Relaxed structures from a DFT study of these cases:
- N on O's site with added H near the interface of amorphous Al2O3 on amorphous InGaZn4O7
- N on O's site near the interface of amorphous Al2O3 on amorphous InGaZn4O7

They can include metastable forms and reference structures, such as a clean host or a free molecule. Learned potentials proposed many of the starting structures, and made any amorphous part.

A periodic cell (Al52Ga11HIn11NO154Zn44), relaxed in r2SCAN:
274
Lattice="11 0 0 0 11 0 0 0 25.5228" pbc="T T T"
Al 3.624 1.35 0.046
Zn 3.571 4.404 0.063
Zn 0.556 1.327 0.227
O 5.53 3.914 0.173
O 8.553 7.736 0.164
Al 10.677 4.579 0.364
Zn 2.223 6.981 0.408
Zn 5.079 8.625 0.393
Ga 6.641 0.489 0.524
Zn 10.502 7.901 0.476
O 6.999 9.719 0.585
In 7.549 5.796 0.676
O 3.199 8.842 0.797
Zn 8.617 2.29 1.434
O 2.982 5.602 1.449
O 5.999 7.185 1.425
O 3.958 1.869 1.701
O 10.42 1.549 1.839
O 6.873 1.359 2.123
O 7.763 3.967 2.073
O 0.868 7.599 2.1
In 7.744 8.435 2.123
O 10.848 4.469 2.152
In 5.702 3.191 2.284
Zn 4.454 6.515 2.397
Zn 1.347 5.695 2.603
O 8.675 6.58 2.551
Zn 2.361 8.9 2.653
Zn 10.741 10.882 2.809
O 9.544 9.356 2.931
O 1.681 10.685 2.995
Ga 3.05 0.951 3.054
Zn 0.335 2.767 3.174
O 4.873 4.875 3.326
In 8.951 4.812 3.647
Zn 10.489 7.693 3.562
O 3.793 7.905 3.628
O 6.947 9.578 3.64
O 2.167 2.435 3.8
O 4.406 10.977 3.811
Zn 6.309 0.616 3.851
O 5.488 2.51 4.381
Zn 5.266 8.95 4.447
O 1.959 5.459 4.453
Ga 8.646 10.016 4.582
O 10.207 3.352 4.713
In 3.432 3.839 4.68
O 10.285 0.157 4.784
Zn 5.743 5.754 4.839
O 0.925 8.363 4.862
O 9.972 6.28 5.029
Zn 2.607 7.296 5.09
O 7.674 0.438 5.336
O 7.571 5.02 5.277
Zn 0.98 10.299 5.309
O 6.36 7.389 5.566
Zn 4.311 0.535 5.686
O 8.944 8.619 5.736
In 0.389 4.813 5.758
Zn 9.45 1.583 5.896
Ga 8.132 6.864 5.916
O 4.658 4.665 6.096
O 2.462 0.248 6.166
In 6.467 3.238 6.174
O 5.07 9.768 6.201
O 1.871 3.587 6.65
In 10.739 7.924 6.632
O 3.289 7.73 6.832
Zn 6.661 10.812 6.903
O 5.412 1.465 7.021
Zn 1.568 1.662 7.017
O 8.216 2.458 7.126
Zn 5.399 8.172 7.253
O 0.61 6.15 7.436
O 0.783 9.524 7.398
Zn 2.871 9.605 7.388
O 10.745 1.502 7.559
O 8.804 6.935 7.72
Zn 4.714 5.127 7.978
O 6.278 4.041 8.19
Zn 2.383 6.795 8.221
O 6.78 9.599 8.396
Zn 9.733 2.87 8.515
Ga 2.01 3.844 8.515
O 5.631 6.763 8.528
Zn 4.266 1.188 8.563
Zn 0.086 10.861 8.606
Zn 7.019 2.357 8.787
O 2.602 2.129 8.881
Zn 7.32 5.614 8.883
O 3.878 10.303 8.911
Zn 10.276 5.724 8.957
O 3.149 5.131 9.124
In 8.372 8.527 9.19
O 8.832 4.468 9.306
O 0.438 4 9.42
O 9.573 10.155 9.66
O 2.373 7.75 9.835
O 5.718 1.372 9.912
O 8.601 2.032 10.035
Zn 5.729 10.24 10.052
O 10.445 7.161 10.245
O 1.198 10.983 10.218
O 7.553 7.063 10.413
Zn 5.545 7.309 10.378
In 2.874 9.621 10.681
Ga 8.61 0.377 10.808
In 2.164 1.709 10.966
Ga 1.095 7.271 11.037
Ga 8.452 3.666 11.085
O 6.625 3.91 11.213
Zn 3.494 5.115 11.198
O 4.796 8.872 11.249
O 7.273 10.259 11.257
Ga 5.461 2.461 11.377
Zn 0.446 4.396 11.378
Zn 10.826 10.001 11.375
O 3.746 3.189 11.527
Zn 8.991 6.954 11.746
O 3.439 0.309 11.848
O 9.636 4.929 11.808
O 4.949 6.171 11.888
O 1.722 5.783 12.029
O 1.217 8.821 12.023
O 9.825 0.433 12.174
O 0.765 2.667 12.186
O 9.421 8.67 12.634
Zn 6.446 5.262 12.737
O 8.461 2.615 12.817
O 5.731 1.485 13.004
Zn 4.742 7.834 12.969
Zn 7.748 9.576 12.998
Ga 10.194 2.002 13.132
Al 4.19 0.548 13.398
O 8.041 6.27 13.562
Zn 0.039 8.596 13.65
Zn 9.649 5.25 13.756
Zn 4.3 3.381 13.904
O 3.003 7.539 13.864
Al 1.978 6.085 14.014
Ga 7.077 2.512 14.057
Zn 1.632 2.624 14.138
O 6.34 8.304 14.125
N 6.095 4.091 14.227
O 2.64 4.424 14.231
O 0.19 6.675 14.189
O 3.323 1.719 14.306
O 4.245 9.993 14.344
O 0.219 1.246 14.428
O 10.449 3.69 14.396
O 7.217 10.626 14.577
O 1.243 9.618 14.834
Al 2.872 8.926 14.929
Al 7.574 7.265 14.957
Al 5.811 9.752 15.247
Al 0.358 10.977 15.551
O 7.81 1.936 15.736
Al 8.139 0.22 15.906
Al 5.703 4.856 15.854
O 4.218 5.789 15.947
O 9.058 7.731 15.893
O 9.692 10.389 15.924
O 1.754 6.032 15.978
Al 0.122 6.738 16.013
Al 10.735 3.708 16.099
Al 2.895 4.456 16.136
O 4.539 3.349 16.25
O 6.756 6.329 16.205
O 1.466 3.224 16.262
O 5.345 0.175 16.562
O 10.132 5.372 16.585
O 3.173 8.436 16.593
O 6.47 8.938 16.711
Al 9.703 8.958 16.97
O 0.862 0.513 17.075
Al 4.805 1.815 17.059
O 0.308 8.205 17.075
O 7.418 4.147 17.225
O 9.814 2.848 17.283
Al 3.454 6.529 17.391
Al 1.602 1.97 17.534
Al 7.966 2.329 17.571
Al 8.706 5.387 17.624
O 7.77 0.184 17.704
Al 6.419 7.454 17.769
Al 1.901 8.681 17.823
O 3.275 1.512 17.928
O 3.006 4.774 17.924
H 6.844 4.328 17.997
Al 6.106 10.287 17.985
O 6.137 2.323 18.208
O 5.008 6.557 18.4
O 7.783 6.578 18.548
O 2.398 7.23 18.637
O 9.432 9.453 18.667
O 1.087 2.928 18.927
O 2.212 10.047 18.857
Al 10.208 3.077 19.144
O 5.98 8.826 19.06
O 8.786 1.93 19.197
O 9.252 4.625 19.172
Al 8.97 0.165 19.291
Al 3.336 0.347 19.267
O 5.098 0.136 19.356
Al 2.481 4.188 19.467
Al 5.677 3.042 19.737
O 6.432 4.658 19.952
Al 5.169 5.921 20.042
O 3.897 3.085 20.101
O 1.124 5.289 20.09
Al 9.985 8.539 20.071
Al 8.183 5.646 20.182
O 0.709 8.418 20.164
O 10.676 0.249 20.276
Al 2.011 6.966 20.34
Al 1.192 10.141 20.442
O 9.29 7.041 20.466
O 3.562 5.569 20.631
Al 5.041 8.635 20.56
O 7.748 10.802 20.565
O 2.451 0.423 20.814
Al 6.099 0.339 20.913
O 10.555 3.018 20.975
O 3.306 8.334 20.982
O 5.865 2.065 21.177
O 5.86 7.129 21.16
Al 0.582 4.355 21.453
Al 10.748 1.419 21.703
O 9.525 9.206 21.663
O 5.298 9.957 21.68
Al 4.192 2.637 21.869
O 8.373 5.551 22.028
O 2.207 3.741 22.067
O 1.831 6.637 22.148
Al 9.027 7.314 22.2
Al 8.395 10.478 22.248
O 0.943 10.076 22.38
O 9.228 1.121 22.536
Al 3.287 5.338 22.516
Al 2.344 0.315 22.613
O 3.95 1.142 22.798
O 4.715 4.09 22.808
Al 2.973 8.067 22.76
O 6.825 0.324 22.987
O 1.066 1.616 22.964
O 10.787 4.812 22.981
O 7.62 7.958 22.99
Al 5.974 7.215 23.077
O 4.215 6.828 23.152
O 10.435 7.494 23.28
O 7.55 3.379 23.392
Al 8.953 4.583 23.353
Al 10.611 9.311 23.4
Al 5.059 10.546 23.406
O 3.255 9.833 23.498
Al 7.89 1.661 23.559
Al 0.821 6.359 23.679
Al 1.65 3.266 23.805
O 8.954 9.944 23.916
Al 6.037 4.22 23.998
O 2.277 5.093 24.097
O 5.748 8.855 24.107
O 6.549 5.88 24.19
O 1.939 7.858 24.24
Al 7.69 8.879 24.567
O 3.044 2.75 24.767
Al 2.117 9.564 25.028
O 5.048 0.402 25.093
O 0.406 3.162 25.134
O 9.07 4.722 25.135
O 0.293 9.53 25.108
O 8.005 1.472 25.282
O 0.332 6.147 25.441
O 2.175 0.327 25.479

A periodic cell (Al52Ga11HIn11NO154Zn44), relaxed in r2SCAN:
274
Lattice="11 0 0 0 11 0 0 0 25.5228" pbc="T T T"
Al 3.615 1.358 0.05
Zn 3.557 4.402 0.054
Zn 0.547 1.336 0.217
O 5.514 3.905 0.173
O 8.548 7.748 0.169
Al 10.672 4.582 0.36
Zn 2.227 6.983 0.4
Zn 5.076 8.638 0.388
Ga 6.637 0.499 0.516
Zn 10.501 7.907 0.459
O 6.989 9.727 0.584
In 7.548 5.809 0.671
O 3.196 8.85 0.797
Zn 8.613 2.302 1.431
O 2.98 5.604 1.446
O 5.999 7.195 1.428
O 3.947 1.877 1.706
O 10.417 1.556 1.841
O 6.867 1.367 2.12
O 7.756 3.98 2.072
O 10.843 4.473 2.149
O 0.866 7.603 2.094
In 7.74 8.446 2.123
In 5.694 3.196 2.28
Zn 4.453 6.518 2.39
Zn 1.345 5.699 2.594
O 8.684 6.595 2.562
Zn 2.357 8.901 2.646
Zn 10.73 10.891 2.806
O 9.538 9.364 2.942
O 1.673 10.683 3.02
Ga 3.045 0.953 3.055
Zn 0.333 2.773 3.173
O 4.87 4.879 3.328
Zn 10.481 7.689 3.544
In 8.947 4.818 3.644
O 3.79 7.907 3.624
O 6.946 9.581 3.649
Zn 6.312 0.616 3.842
O 2.161 2.436 3.805
O 4.406 10.977 3.804
O 5.479 2.508 4.385
O 1.953 5.46 4.449
Zn 5.255 8.96 4.44
Ga 8.647 10.017 4.592
O 10.204 3.36 4.713
In 3.43 3.843 4.676
O 10.285 0.161 4.791
Zn 5.743 5.757 4.837
O 0.923 8.365 4.849
O 9.963 6.292 5.037
Zn 2.605 7.295 5.082
O 7.671 0.443 5.338
O 7.568 5.018 5.277
Zn 1.001 10.306 5.272
O 6.364 7.392 5.563
Zn 4.319 0.558 5.674
In 0.385 4.82 5.757
O 8.937 8.633 5.769
Zn 9.449 1.582 5.901
Ga 8.137 6.864 5.917
O 4.659 4.664 6.096
O 2.468 0.26 6.15
In 6.469 3.24 6.173
O 5.052 9.772 6.201
In 10.751 7.937 6.618
O 1.863 3.591 6.651
O 3.292 7.723 6.825
Zn 6.653 10.811 6.897
O 5.416 1.469 7.025
Zn 1.559 1.662 7.004
O 8.219 2.462 7.13
Zn 5.398 8.166 7.24
O 0.606 6.16 7.435
O 0.806 9.523 7.397
Zn 2.894 9.613 7.359
O 10.744 1.497 7.57
O 8.79 6.915 7.728
Zn 4.715 5.125 7.974
O 6.281 4.04 8.195
Zn 2.381 6.798 8.217
O 6.777 9.602 8.392
Zn 9.733 2.866 8.521
Ga 2.012 3.84 8.515
O 5.636 6.76 8.518
Zn 4.266 1.194 8.563
Zn 0.096 10.848 8.605
Zn 7.02 2.354 8.79
O 2.591 2.118 8.87
Zn 7.333 5.611 8.866
Zn 10.277 5.724 8.95
O 3.876 10.308 8.903
O 3.151 5.13 9.122
In 8.364 8.522 9.177
O 8.837 4.462 9.322
O 0.444 4.008 9.425
O 9.582 10.133 9.656
O 2.381 7.735 9.843
O 5.72 1.367 9.916
O 8.603 2.024 10.042
Zn 5.737 10.246 10.044
O 1.19 10.963 10.233
O 10.457 7.142 10.26
O 7.559 7.059 10.409
Zn 5.556 7.287 10.369
In 2.873 9.62 10.662
Ga 8.623 0.359 10.795
In 2.166 1.701 10.957
Ga 1.104 7.262 11.042
Ga 8.454 3.659 11.095
O 6.628 3.893 11.245
Zn 3.519 5.093 11.186
O 4.797 8.866 11.215
O 7.281 10.251 11.257
Ga 5.457 2.449 11.389
Zn 0.433 4.396 11.377
Zn 10.833 9.96 11.393
O 3.741 3.173 11.488
Zn 8.988 6.939 11.748
O 3.437 0.301 11.848
O 9.632 4.927 11.829
O 4.957 6.163 11.897
O 1.734 5.775 12.052
O 1.25 8.789 12.062
O 9.831 0.409 12.169
O 0.772 2.667 12.177
O 9.438 8.661 12.625
O 8.496 2.612 12.834
Zn 6.436 5.237 12.773
Zn 4.779 7.874 12.917
O 5.736 1.47 13.014
Zn 7.775 9.592 13.006
Ga 10.216 1.971 13.12
Al 4.18 0.551 13.398
O 8.036 6.274 13.57
Zn 0.022 8.577 13.681
Zn 9.606 5.22 13.789
Zn 4.363 3.354 14.021
Al 1.965 6.054 13.964
O 3.123 7.439 13.979
Ga 7.112 2.476 14.073
Zn 1.636 2.641 14.129
O 6.329 8.316 14.096
O 0.234 6.668 14.239
O 3.325 1.731 14.309
N 6.143 4.066 14.276
O 2.694 4.44 14.269
O 4.226 9.985 14.331
O 0.256 1.233 14.405
O 10.522 3.717 14.396
O 7.237 10.601 14.601
O 1.258 9.598 14.83
Al 2.879 8.914 14.944
Al 7.558 7.293 14.952
H 4.197 6.386 15.205
Al 5.796 9.768 15.237
Al 0.376 10.974 15.543
O 7.841 1.887 15.742
O 9.004 7.805 15.871
O 9.722 10.406 15.938
Al 8.141 0.185 15.958
Al 5.976 4.712 16.014
O 4.308 5.788 15.967
O 1.832 6.02 16.038
Al 10.748 3.755 16.11
Al 0.193 6.711 16.062
Al 2.888 4.403 16.167
O 6.732 6.381 16.198
O 1.476 3.222 16.271
O 4.548 3.373 16.287
O 5.326 0.195 16.539
O 10.129 5.408 16.607
O 3.164 8.403 16.609
O 6.314 8.903 16.697
O 7.447 4.161 16.992
Al 9.703 8.961 16.97
O 0.913 0.496 17.057
Al 4.82 1.819 17.094
O 0.313 8.203 17.064
O 9.866 2.855 17.269
Al 7.968 2.511 17.505
Al 3.402 6.527 17.462
Al 1.593 1.968 17.55
Al 8.596 5.356 17.581
O 7.734 0.009 17.71
Al 6.39 7.448 17.774
Al 1.886 8.698 17.835
O 3.273 1.533 17.939
O 3.037 4.777 17.931
Al 6.062 10.254 17.966
O 6.171 2.334 18.189
O 4.977 6.545 18.407
O 7.76 6.59 18.546
O 2.355 7.245 18.662
O 9.473 9.441 18.671
O 1.095 2.938 18.939
O 2.206 10.054 18.864
O 8.767 1.906 19.103
Al 10.19 3.07 19.125
O 9.187 4.59 19.134
O 5.955 8.816 19.07
Al 8.924 0.145 19.24
O 5.083 0.138 19.33
Al 3.325 0.359 19.269
Al 2.499 4.198 19.497
Al 5.744 3.096 19.705
O 6.441 4.698 20.046
O 3.941 3.113 20.09
O 1.115 5.302 20.083
Al 5.17 5.933 20.065
Al 9.98 8.526 20.078
Al 8.16 5.634 20.163
O 0.703 8.427 20.187
O 10.666 0.262 20.27
Al 1.985 6.981 20.365
Al 1.171 10.158 20.448
O 9.292 7.022 20.465
O 3.55 5.582 20.631
Al 5.026 8.648 20.573
O 7.746 10.803 20.562
O 2.44 0.437 20.81
Al 6.097 0.346 20.866
O 10.522 3.026 20.958
O 3.295 8.344 20.994
O 5.902 2.073 21.14
O 5.839 7.154 21.181
Al 0.556 4.362 21.436
Al 10.736 1.427 21.689
O 9.512 9.201 21.664
O 5.29 9.986 21.667
Al 4.255 2.636 21.841
O 2.18 3.766 22.046
O 8.367 5.552 22.032
O 1.821 6.645 22.159
Al 9.017 7.303 22.2
Al 8.39 10.488 22.241
O 0.935 10.091 22.383
O 9.223 1.129 22.536
Al 3.274 5.337 22.514
Al 2.344 0.332 22.605
O 3.961 1.156 22.776
O 4.708 4.089 22.809
Al 2.969 8.074 22.769
O 6.825 0.328 23.001
O 1.059 1.629 22.952
O 10.777 4.813 22.978
O 7.616 7.949 23.003
Al 5.964 7.219 23.083
O 4.203 6.827 23.164
O 10.427 7.497 23.284
O 7.541 3.381 23.401
Al 8.944 4.583 23.351
Al 10.602 9.317 23.393
Al 5.061 10.569 23.395
O 3.249 9.852 23.499
Al 7.889 1.664 23.562
Al 0.81 6.36 23.678
Al 1.639 3.271 23.786
O 8.948 9.951 23.912
Al 6.028 4.222 24.002
O 2.268 5.093 24.096
O 5.739 8.867 24.1
O 6.532 5.883 24.204
O 1.932 7.869 24.244
Al 7.685 8.887 24.563
O 3.026 2.747 24.759
Al 2.11 9.575 25.027
O 5.04 0.417 25.091
O 0.396 3.165 25.125
O 9.063 4.729 25.135
O 0.286 9.54 25.105
O 8.01 1.478 25.286
O 0.329 6.15 25.441
O 2.168 0.332 25.5

A periodic cell (Al52Ga11HIn11NO154Zn44), relaxed in r2SCAN:
274
Lattice="11 0 0 0 11 0 0 0 25.5228" pbc="T T T"
O 2.167 0.322 0.008
Zn 3.554 4.394 0.048
Al 3.61 1.355 0.058
Zn 0.545 1.333 0.206
O 5.507 3.894 0.185
O 8.551 7.754 0.184
Al 10.674 4.581 0.36
Zn 2.246 6.964 0.379
Zn 10.51 7.905 0.441
Zn 5.081 8.639 0.389
Ga 6.639 0.507 0.517
O 6.997 9.736 0.591
In 7.551 5.819 0.672
O 3.2 8.842 0.796
Zn 8.611 2.318 1.434
O 6.005 7.201 1.445
O 2.991 5.599 1.451
O 3.942 1.884 1.715
O 10.419 1.569 1.844
O 6.862 1.381 2.125
O 7.746 3.992 2.088
O 0.872 7.601 2.098
In 7.746 8.459 2.128
O 10.846 4.478 2.155
In 5.681 3.201 2.288
Zn 4.457 6.516 2.395
Zn 1.355 5.701 2.592
O 8.69 6.61 2.587
Zn 2.357 8.901 2.63
Zn 10.73 10.902 2.794
O 9.545 9.374 2.95
O 1.676 10.683 3.049
Ga 3.047 0.96 3.066
Zn 0.338 2.782 3.175
O 4.863 4.882 3.361
Zn 10.48 7.687 3.529
O 3.796 7.915 3.622
In 8.942 4.825 3.655
O 6.96 9.599 3.661
Zn 6.32 0.619 3.842
O 2.162 2.441 3.824
O 4.412 10.982 3.809
O 5.454 2.503 4.413
Zn 5.254 8.979 4.427
O 1.964 5.467 4.459
Ga 8.666 10.036 4.597
O 10.205 3.374 4.724
In 3.433 3.845 4.714
O 10.295 0.182 4.786
Zn 5.748 5.767 4.847
O 0.926 8.379 4.845
O 9.955 6.31 5.049
Zn 2.606 7.311 5.073
Zn 1.031 10.332 5.224
O 7.687 0.465 5.349
O 7.565 5.018 5.306
O 6.368 7.404 5.555
Zn 4.338 0.577 5.682
In 0.387 4.839 5.761
O 8.938 8.661 5.793
Zn 9.449 1.612 5.891
Ga 8.143 6.891 5.91
O 4.711 4.633 6.148
O 2.483 0.276 6.151
In 6.455 3.255 6.196
O 5.071 9.789 6.194
O 1.876 3.606 6.646
In 10.765 7.966 6.607
O 3.291 7.73 6.82
Zn 6.675 10.789 6.888
Zn 1.547 1.671 6.991
O 5.448 1.48 7.066
O 8.206 2.519 7.127
Zn 5.387 8.18 7.232
O 0.596 6.184 7.433
O 0.804 9.55 7.401
Zn 2.863 9.614 7.362
O 10.727 1.519 7.557
O 8.761 6.917 7.731
Zn 4.717 5.134 8.018
Zn 2.378 6.808 8.219
O 6.248 4.034 8.446
O 6.79 9.597 8.391
Zn 9.738 2.894 8.522
Ga 2.018 3.839 8.518
O 5.643 6.776 8.506
Zn 4.237 1.165 8.563
Zn 0.095 10.875 8.61
Zn 7.014 2.234 8.727
Zn 7.39 5.696 8.782
O 2.572 2.107 8.854
O 3.873 10.281 8.892
Zn 10.297 5.737 8.965
O 3.133 5.145 9.127
In 8.387 8.545 9.202
O 8.833 4.484 9.335
O 0.434 4.012 9.407
O 9.582 10.171 9.658
O 2.364 7.759 9.832
O 5.719 1.306 9.903
O 8.589 2.028 10.019
Zn 5.733 10.202 10.042
H 6.297 4.081 10.215
O 1.19 10.98 10.24
O 10.449 7.167 10.257
O 7.561 7.07 10.406
Zn 5.563 7.306 10.365
In 2.872 9.628 10.671
Ga 8.607 0.374 10.81
In 2.131 1.713 10.966
Ga 8.499 3.65 11.082
O 6.562 3.811 11.14
Ga 1.102 7.286 11.052
Zn 3.481 5.099 11.236
O 4.786 8.851 11.235
O 7.281 10.239 11.255
Ga 5.329 2.265 11.413
O 3.721 3.167 11.397
Zn 0.435 4.428 11.376
Zn 10.816 10.001 11.417
O 3.532 0.353 11.776
O 9.62 4.944 11.83
Zn 8.985 6.963 11.756
O 4.986 6.141 11.866
O 1.727 5.787 12.029
O 1.234 8.832 12.04
O 9.81 0.455 12.177
O 0.736 2.694 12.157
O 9.441 8.689 12.615
O 8.439 2.635 12.777
Zn 6.401 5.353 12.895
O 5.743 1.44 13.04
Zn 4.737 7.835 12.96
Zn 7.756 9.58 13.015
Ga 10.19 2.023 13.139
Al 4.171 0.52 13.398
O 8.046 6.311 13.576
Zn 0.028 8.585 13.684
Zn 9.647 5.278 13.797
O 3.022 7.521 13.868
Al 1.998 6.074 14.041
Ga 7.112 2.502 14.094
Zn 1.617 2.675 14.149
Zn 4.356 3.334 14.088
O 6.321 8.294 14.105
O 3.278 1.715 14.221
O 2.691 4.43 14.228
O 0.21 6.666 14.209
N 6.136 4.077 14.268
O 4.225 9.977 14.321
O 0.256 1.239 14.375
O 10.444 3.688 14.386
O 7.231 10.571 14.615
O 1.247 9.616 14.829
Al 2.865 8.909 14.937
Al 7.584 7.324 14.98
Al 5.781 9.743 15.253
Al 0.382 0.001 15.537
O 7.834 1.879 15.727
O 9.064 7.841 15.84
O 9.732 10.431 15.95
Al 8.14 0.178 15.959
Al 5.889 4.77 16.022
O 4.34 5.716 16.031
O 1.797 6.02 15.982
Al 0.155 6.717 16.046
Al 10.73 3.764 16.102
O 4.513 3.259 16.218
Al 2.954 4.442 16.16
O 1.47 3.259 16.251
O 6.877 6.36 16.258
O 5.315 0.157 16.544
O 10.067 5.412 16.558
O 3.187 8.426 16.59
O 6.337 8.881 16.705
O 0.921 0.533 17.043
O 7.367 4.131 17
Al 9.742 8.983 16.974
Al 4.811 1.78 17.107
O 0.331 8.192 17.072
O 9.849 2.845 17.247
Al 3.509 6.497 17.43
Al 1.601 2.005 17.532
Al 7.951 2.513 17.507
Al 8.491 5.386 17.512
O 7.734 0.006 17.709
Al 6.415 7.459 17.817
Al 1.921 8.661 17.823
O 3.028 4.752 17.946
O 3.264 1.529 17.953
Al 6.069 10.243 17.968
O 6.154 2.299 18.204
O 5.018 6.563 18.46
O 7.773 6.609 18.594
O 2.42 7.218 18.641
O 9.479 9.435 18.677
O 2.19 10.037 18.849
O 1.078 2.941 18.934
O 8.766 1.902 19.099
Al 10.177 3.08 19.099
O 9.163 4.585 19.075
O 5.992 8.828 19.093
Al 8.928 0.142 19.241
O 5.066 0.117 19.323
Al 3.307 0.338 19.256
Al 2.49 4.186 19.496
Al 5.737 3.09 19.707
O 3.935 3.109 20.108
O 6.448 4.681 20.062
O 1.122 5.304 20.083
Al 5.187 5.923 20.097
Al 9.993 8.5 20.073
Al 8.186 5.618 20.151
O 0.718 8.409 20.177
O 10.665 0.257 20.275
Al 2.012 6.969 20.346
Al 1.167 10.144 20.436
O 9.344 6.983 20.483
Al 5.037 8.642 20.578
O 7.745 10.808 20.563
O 3.561 5.581 20.653
Al 6.088 0.337 20.84
O 2.438 0.419 20.804
O 10.508 3.04 20.949
O 3.306 8.342 20.995
O 5.9 2.058 21.142
O 5.847 7.155 21.206
Al 0.547 4.371 21.432
Al 10.729 1.439 21.674
O 9.505 9.186 21.655
O 5.299 9.986 21.672
Al 4.263 2.627 21.846
O 8.357 5.544 22.035
O 2.164 3.77 22.055
O 1.823 6.646 22.157
Al 9.019 7.294 22.202
Al 8.392 10.488 22.237
O 0.942 10.069 22.38
O 9.224 1.131 22.535
Al 3.271 5.336 22.517
Al 2.341 0.321 22.593
O 3.955 1.15 22.781
O 4.704 4.078 22.825
Al 2.967 8.072 22.765
O 1.054 1.618 22.947
O 6.833 0.32 23.03
O 10.773 4.816 22.982
O 7.624 7.933 23.023
Al 5.964 7.217 23.095
O 4.201 6.827 23.18
O 10.424 7.495 23.296
O 7.54 3.377 23.416
Al 8.941 4.581 23.354
Al 10.606 9.312 23.387
Al 5.066 10.574 23.396
O 3.251 9.851 23.506
Al 7.894 1.659 23.569
Al 0.809 6.359 23.673
Al 1.632 3.265 23.78
O 8.957 9.949 23.908
Al 6.026 4.215 24.012
O 2.268 5.092 24.105
O 5.747 8.868 24.109
O 6.525 5.877 24.224
O 1.93 7.868 24.246
Al 7.69 8.892 24.564
O 3.01 2.737 24.767
Al 2.113 9.573 25.026
O 5.039 0.42 25.102
O 0.386 3.162 25.12
O 9.062 4.731 25.144
O 0.288 9.544 25.105
O 8.021 1.48 25.297
O 0.334 6.147 25.445
